ScInTe3 (R3m); r2SCAN+rVV10; formation energy: -0.92 eV per atom
HgBi2 (P-3m1); r2SCAN+rVV10; formation energy: 0.06 eV per atom
Ag13Au3 (Amm2); r2SCAN meta-GGA; formation energy: -0.04 eV per atom
Cd24Zn7MnO32 (Cm); r2SCAN meta-GGA; formation energy: -1.30 eV per atom